Simulation summary

Crystal; Symmetry; Theory; Remark; Theoretical direct–fundamental bandgap difference (TASK) [eV]
MgZnSnO4; P4_122; TASK; -; 0.16
KBeAsO4; I-4; TASK; -; 0.00
YAP (yttrium orthoaluminate); -; TASK; -; 0.00
monoclinic lanthanum vanadate; -; TASK; -; 0.07
lithium trititanate; P2_1/m; TASK; -; 0.02
ilmenite-type ZnGeO3; R-3; TASK; -; 0.15
brannerite-type zinc metavanadate; C2/m; TASK; -; 0.03
Zn3InGaO6; R3m; TASK; -; 0.00
tetragonal perovskite strontium stannate; -; TASK; -; 0.01
Cs2HfO3; Cmcm; TASK; -; 0.00
YSc2N3; P-3m1; TASK; -; 0.79
LiNbO3-type magnesium metagermanate; -; TASK; -; 0.08
Cs3IO5; P4/nmm; TASK; -; 0.00
CsBeAsO4; Pna2_1; TASK; -; 0.00
Ruddlesden–Popper NaNdTiO4; P4/nmm; TASK; 4f levels left out; 0.07
Ca2HfO4; Pbca; TASK; -; 0.12
ScAl3N4; Amm2; TASK; -; 0.36
Na2ZnGeO4; Pc; TASK; -; 0.10
YAg3Te3; R-3; TASK; -; 0.00
Ag2MgSiTe4; I-42m; TASK; -; 0.00
stannite silver zinc tin sulfide; -; TASK; -; 0.00
Zn2AlO2N; Cc; TASK; -; 0.00
Mg2VN3; Cmc21; TASK; -; 0.32
Ca3MoO6; P2_1/c; TASK; -; 0.24
Ca2ZnN2; I4/mmm; TASK; -; 0.48
magnesium gallate; P4_122; TASK; -; 0.14
ZnBeGe2N4; I-4; TASK; -; 0.00
Ba6PtTi5O18; P3m1; TASK; -; 0.12
orthorhombic lanthanum yttrium oxide; -; TASK; -; 0.06
M-fergusonite erbium niobate; -; TASK; 4f levels left out; 0.21
Cu2ZnSiTe2S2; C2; TASK; -; 0.00
alpha-NaVO3; C2/c; TASK; -; 0.02